Simulation summary

Task: estimate the PBEsol on rescaled r²SCAN geometries result for a free-standing (111) slab, 0.76 nm thick, of CoSi (cobalt monosilicide) (P2_13) (12-layer film with dissimilar terminations: Co on top, cut 0.71 Å above the Si layer below it, 3 H/nm² ordered on the top surface, at 300 K with current in the [1-21] direction) (remark: not checked against measurements; functionals differ widely on its moments).
Answer: ballistic conductance per unit width for a Fermi level shift of -0.2 eV 2.97 G₀/nm, ballistic conductance per unit width for a Fermi level shift of -0.1 eV 3.15 G₀/nm, ballistic conductance per unit width for a Fermi level shift of +0.1 eV 2.21 G₀/nm and ballistic conductance per unit width for a Fermi level shift of +0.2 eV 1.98 G₀/nm

Q: What does PBEsol on rescaled r²SCAN geometries give for a free-standing (11-20) slab, 1.07 nm thick, of IrAl3 (P6_3/mmc) (5 atomic layers thick, [1-100] transport direction, T = 300 K) (remark: not checked against measurements)?
A: The Sharvin conductance per unit width is 6.22 G₀/nm, the ballistic Landauer conductance per cross-sectional area G/A is 0.451 ×10¹⁵ S/m², the ratio of ballistic conductance per cross-sectional area to that of the bulk is 1.71 and the σ/σ_bulk in the constant relaxation time approximation with τ = τ_bulk is 1.68.

Task: estimate the PBEsol on rescaled r²SCAN geometries result for a free-standing (001) slab, 1.11 nm thick, of NiSi (nickel monosilicide) (Pnma) (conduction along [100] at 300 K, slab of 16 atomic layers cleaved to leave Si 0.59 Å above the underlying Ni plane on each face, ordered array of 5.9 F adatoms per nm² on the upper face) (remark: not checked against measurements).
Answer: ballistic conductance per unit width for a Fermi level shift of -0.2 eV 5.51 G₀/nm, ballistic conductance per unit width for a Fermi level shift of -0.1 eV 6.12 G₀/nm, ballistic conductance per unit width for a Fermi level shift of +0.1 eV 6.79 G₀/nm and ballistic conductance per unit width for a Fermi level shift of +0.2 eV 6.55 G₀/nm

Q: What does r²SCAN give for a free-standing 1.2 nm thick (10-10) film of TaSi2 (P6222) (17 atomic layers, both faces Si-terminated and cut 0.66 Å above the next Si layer, 300 K, current along [1-210]) (remark: not checked against measurements)?
A: The ballistic conductance per unit width for a Fermi level shift of -0.2 eV is 3.80 G₀/nm, the ballistic conductance per unit width for a Fermi level shift of -0.1 eV is 3.59 G₀/nm, the ballistic conductance per unit width for a Fermi level shift of +0.1 eV is 4.63 G₀/nm and the ballistic conductance per unit width for a Fermi level shift of +0.2 eV is 3.83 G₀/nm.

Task: estimate the PBEsol on rescaled r²SCAN geometries result for a free-standing (001) slab, 0.7 nm thick, of Pt2Si (diplatinum silicide) (I4/mmm) (5 atomic layers, Si-terminated on both sides, T = 300 K, transport along [110]) (remark: not checked against measurements).
Answer: Sharvin conductance per unit width 6.14 G₀/nm, ballistic Landauer conductance per cross-sectional area G/A 0.686 ×10¹⁵ S/m², ratio of ballistic conductance per cross-sectional area to that of the bulk 1.27 and σ/σ_bulk in the constant relaxation time approximation with τ = τ_bulk 0.768

Task: estimate the r²SCAN result for a free-standing (11-20) slab, 0.82 nm thick, of Al3Cu2 (P-3m1) (4 atomic layers thick, [0001] transport direction, T = 300 K) (remark: not checked against measurements).
Answer: Sharvin conductance per unit width 5.17 G₀/nm, ballistic Landauer conductance per cross-sectional area G/A 0.489 ×10¹⁵ S/m², ratio of ballistic conductance per cross-sectional area to that of the bulk 0.920 and σ/σ_bulk in the constant relaxation time approximation with τ = τ_bulk 0.767

Task: estimate the PBEsol + non-self-consistent spin-orbit coupling on rescaled r²SCAN geometries result for a free-standing 0.83 nm thick (101) film of IrSi (Pnma) (12 atomic layers, both faces Ir-terminated and cut 0.21 Å above the next Si layer, 300 K, current along [10-1]) (remark: not checked against measurements; functionals differ widely on its moments).
Answer: Sharvin conductance per unit width 3.83 G₀/nm, ballistic Landauer conductance per cross-sectional area G/A 0.358 ×10¹⁵ S/m², ratio of ballistic conductance per cross-sectional area to that of the bulk 1.36 and σ/σ_bulk in the constant relaxation time approximation with τ = τ_bulk 1.14

Q: What does RPBE on rescaled r²SCAN geometries give for a free-standing (111) slab, 0.87 nm thick, of TiSi2 (titanium disilicide) (Fddd) (a the shortest and c the longest lattice parameter, 14-atomic-layer film, Si-terminated top and bottom by a cut 0.28 Å above the next Si layer, H coverage of 4.4 atoms/nm² as an ordered layer on the top face, temperature 300 K, transport direction [10-1]) (remark: not checked against measurements)?
A: The ballistic conductance per unit width for a Fermi level shift of -0.2 eV is 4.50 G₀/nm, the ballistic conductance per unit width for a Fermi level shift of -0.1 eV is 3.97 G₀/nm, the ballistic conductance per unit width for a Fermi level shift of +0.1 eV is 3.76 G₀/nm and the ballistic conductance per unit width for a Fermi level shift of +0.2 eV is 3.42 G₀/nm.

Q: What does RPBE on rescaled r²SCAN geometries give for a free-standing (100) slab, 1.13 nm thick, of HfN (hafnium nitride) (Fm-3m) (5 atomic layers thick, [001] transport direction, T = 300 K) (remark: not checked against measurements)?
A: The ballistic conductance per unit width for a Fermi level shift of -0.2 eV is 12.8 G₀/nm, the ballistic conductance per unit width for a Fermi level shift of -0.1 eV is 13.2 G₀/nm, the ballistic conductance per unit width for a Fermi level shift of +0.1 eV is 13.0 G₀/nm and the ballistic conductance per unit width for a Fermi level shift of +0.2 eV is 13.4 G₀/nm.

Task: estimate the PBEsol + non-self-consistent spin-orbit coupling on rescaled r²SCAN geometries result for a free-standing (110) slab, 0.63 nm thick, of TaC (tantalum carbide) (Fm-3m) (4 atomic layers thick, [001] transport direction, T = 300 K) (remark: not checked against measurements).
Answer: ballistic conductance per unit width for a Fermi level shift of -0.2 eV 4.80 G₀/nm, ballistic conductance per unit width for a Fermi level shift of -0.1 eV 5.13 G₀/nm, ballistic conductance per unit width for a Fermi level shift of +0.1 eV 5.60 G₀/nm and ballistic conductance per unit width for a Fermi level shift of +0.2 eV 5.32 G₀/nm

Task: estimate the PBEsol on rescaled r²SCAN geometries result for a free-standing 1.14 nm thick (001) film of TaP (I41md) (8 atomic layers, unlike faces with the top one Ta-terminated, with 9 F atoms/nm² adsorbed in an ordered layer on the top face, 300 K, current along the more conductive in-plane <100> axis) (remark: not checked against measurements).
Answer: Sharvin conductance per unit width 7.25 G₀/nm, ballistic Landauer conductance per cross-sectional area G/A 0.496 ×10¹⁵ S/m², ratio of ballistic conductance per cross-sectional area to that of the bulk 9.72 and σ/σ_bulk in the constant relaxation time approximation with τ = τ_bulk 8.20

Q: What does r²SCAN give for a free-standing (0001) slab, 1.05 nm thick, of VSi2 (vanadium disilicide) (P6_222) (5 atomic layers thick, [10-10] transport direction, T = 300 K) (remark: not checked against measurements; magnetic here, unlike the bulk, perhaps spuriously)?
A: The ballistic conductance per unit width for a Fermi level shift of -0.2 eV is 3.94 G₀/nm, the ballistic conductance per unit width for a Fermi level shift of -0.1 eV is 3.77 G₀/nm, the ballistic conductance per unit width for a Fermi level shift of +0.1 eV is 4.67 G₀/nm and the ballistic conductance per unit width for a Fermi level shift of +0.2 eV is 5.06 G₀/nm.

Task: estimate the RPBE on rescaled r²SCAN geometries result for a free-standing (10-10) slab, 0.44 nm thick, of Al3Pt2 (P-3m1) (4 atomic layers, Al-terminated on both sides, T = 300 K, transport along [1-210]) (remark: not checked against measurements).
Answer: Sharvin conductance per unit width 3.17 G₀/nm, ballistic Landauer conductance per cross-sectional area G/A 0.554 ×10¹⁵ S/m², ratio of ballistic conductance per cross-sectional area to that of the bulk 1.17 and σ/σ_bulk in the constant relaxation time approximation with τ = τ_bulk 0.854

Q: What does PBEsol + non-self-consistent spin-orbit coupling on rescaled r²SCAN geometries give for a free-standing (111) slab, 0.69 nm thick, of AuAl2 (purple plague) (Fm-3m) (6 atomic layers thick, terminated on each side by Al 0.87 Å above the next Au plane before relaxation, current in the [10-1] direction at 300 K) (remark: not checked against measurements)?
A: The ballistic conductance per unit width for a Fermi level shift of -0.2 eV is 5.52 G₀/nm, the ballistic conductance per unit width for a Fermi level shift of -0.1 eV is 5.35 G₀/nm, the ballistic conductance per unit width for a Fermi level shift of +0.1 eV is 7.60 G₀/nm and the ballistic conductance per unit width for a Fermi level shift of +0.2 eV is 6.44 G₀/nm.

Q: What does r²SCAN give for a free-standing 1.17 nm thick (110) film of Nb (Im-3m) (5 atomic layers, with 6.4 F atoms/nm² adsorbed in an ordered layer on the top face, 300 K, current along [1-1-1]) (remark: not checked against measurements)?
A: The Sharvin conductance per unit width is 16.9 G₀/nm, the ballistic Landauer conductance per cross-sectional area G/A is 1.11 ×10¹⁵ S/m², the ratio of ballistic conductance per cross-sectional area to that of the bulk is 0.602, the σ/σ_bulk in the constant relaxation time approximation with τ = τ_bulk is 0.396 and the fraction of the adsorbate-free film's ballistic conductance along the same lattice direction is 0.816.

Q: What does PBEsol on rescaled r²SCAN geometries give for a free-standing 0.21 nm thick (100) film of Mo2N (I41/amd) (1 atomic layer, 300 K, current along [010]) (remark: not checked against measurements)?
A: The Sharvin conductance per unit width is 4.40 G₀/nm, the ballistic Landauer conductance per cross-sectional area G/A is 1.61 ×10¹⁵ S/m², the ratio of ballistic conductance per cross-sectional area to that of the bulk is 1.69, the σ/σ_bulk in the constant relaxation time approximation with τ = τ_bulk is 2.13 and the fraction of the ballistic conductance carried by the more conductive spin channel is 50 %.

Task: estimate the RPBE on rescaled r²SCAN geometries result for a free-standing (111) slab, 1.09 nm thick, of RuSi (ruthenium monosilicide) (Pm-3m) (13 atomic layers, Si-terminated on both sides, T = 300 K, transport along [1-21]) (remark: not checked against measurements).
Answer: ballistic conductance per unit width for a Fermi level shift of +0.1 eV 6.38 G₀/nm

Task: estimate the r²SCAN result for a free-standing 1.12 nm thick (110) film of W (Im-3m) (5 atomic layers, with 7 Cl atoms/nm² adsorbed in an ordered layer on the top face, 300 K, current along [001]) (remark: not checked against measurements; the adsorbed atoms are so close that they probably repel and overlap).
Answer: Sharvin conductance per unit width 11.7 G₀/nm, ballistic Landauer conductance per cross-sectional area G/A 0.805 ×10¹⁵ S/m², ratio of ballistic conductance per cross-sectional area to that of the bulk 0.920, σ/σ_bulk in the constant relaxation time approximation with τ = τ_bulk 0.619 and fraction of the adsorbate-free film's ballistic conductance along the same lattice direction 0.660

Task: estimate the PBEsol + non-self-consistent spin-orbit coupling on rescaled r²SCAN geometries result for a free-standing (11-20) slab, 0.65 nm thick, of MoP (molybdenum phosphide) (P-6m2) (4 atomic layers thick, top surface covered by an ordered oxygen overlayer at 5.6 atoms nm⁻², T = 300 K, current ∥ [1-100]) (remark: not checked against measurements; a lower magnetic state may have been missed; functionals differ widely on its moments).
Answer: ballistic conductance per unit width for a Fermi level shift of -0.2 eV 2.22 G₀/nm, ballistic conductance per unit width for a Fermi level shift of -0.1 eV 1.48 G₀/nm, ballistic conductance per unit width for a Fermi level shift of +0.1 eV 2.54 G₀/nm and ballistic conductance per unit width for a Fermi level shift of +0.2 eV 3.06 G₀/nm

Q: What does RPBE on rescaled r²SCAN geometries give for a free-standing (111) slab, 0.71 nm thick, of Al3Sc (scandium trialuminide) (Pm-3m) (3 atomic layers thick, top surface covered by an ordered nitrogen overlayer at 3.5 atoms nm⁻², T = 300 K, current ∥ [10-1]) (remark: not checked against measurements)?
A: The ballistic conductance per unit width for a Fermi level shift of +0.2 eV is 3.12 G₀/nm.

Q: What does PBEsol on rescaled r²SCAN geometries give for a free-standing (111) slab, 2.97 nm thick, of OsSi (osmium monosilicide) (Pm-3m) (35 atomic layers, Si-terminated on both sides, T = 300 K, transport along [1-21]) (remark: not checked against measurements)?
A: The Sharvin conductance per unit width is 14.9 G₀/nm, the ballistic Landauer conductance per cross-sectional area G/A is 0.389 ×10¹⁵ S/m², the ratio of ballistic conductance per cross-sectional area to that of the bulk is 0.815 and the σ/σ_bulk in the constant relaxation time approximation with τ = τ_bulk is 0.556.

Task: estimate the RPBE on rescaled r²SCAN geometries result for a free-standing 0.73 nm thick (110) film of Ta2Si (I4/mcm) (7 atomic layers, both faces Ta-terminated and cut 0.75 Å above the next Si layer, 300 K, current along [001]) (remark: not checked against measurements).
Answer: ballistic conductance per unit width for a Fermi level shift of -0.2 eV 5.12 G₀/nm, ballistic conductance per unit width for a Fermi level shift of -0.1 eV 5.42 G₀/nm, ballistic conductance per unit width for a Fermi level shift of +0.1 eV 6.44 G₀/nm and ballistic conductance per unit width for a Fermi level shift of +0.2 eV 5.99 G₀/nm

Q: What does r²SCAN give for a free-standing (100) slab, 0.51 nm thick, of AlSc (Pm-3m) (3 atomic layers, Al-terminated on both sides, T = 300 K, transport along [011]) (remark: not checked against measurements; another spin state competes)?
A: The ballistic conductance per unit width for a Fermi level shift of -0.2 eV is 6.47 G₀/nm, the ballistic conductance per unit width for a Fermi level shift of -0.1 eV is 5.86 G₀/nm, the ballistic conductance per unit width for a Fermi level shift of +0.1 eV is 4.39 G₀/nm and the ballistic conductance per unit width for a Fermi level shift of +0.2 eV is 3.76 G₀/nm.